DFT results

An In atom (bonded to 5 O; 3.96 Å from the defect) at an O vacancy holding two H (charge 0; as two H on metals; the missing O was bonded to 4 In; nearest metals In at 2.1 Å, In at 2.3 Å, In at 2.3 Å, In at 2.5 Å and Zn at 3.5 Å) in amorphous InGaZnO4 of low density (5.53 g/cm³) was studied in r2SCAN (remark: such values missed their lab check, which had only other elements; a learned potential made the glass; the structure isn't a minimum in HSE06), where its ¹¹⁵In nuclear quadrupole coupling constant (C_Q) equals -158 MHz and its quadrupolar asymmetry parameter η_Q equals 0.41.